{"compound": "scheelite-type yttrium orthotantalate (001) surface", "method": "r2SCAN", "ionization potential [eV]": 7.55}
{"compound": "La2WO6", "space_group": "Pmn21", "system": "Cd on La's site", "method": "r2SCAN, against HSE06's band edges", "donor ionisation energy (E_C − E_D) [eV]": 3.03, "trap depth of the deepest defect level, relative to the nearest band edge [eV]": 1.31, "Cd acceptor ionization energy [eV]": 1.31}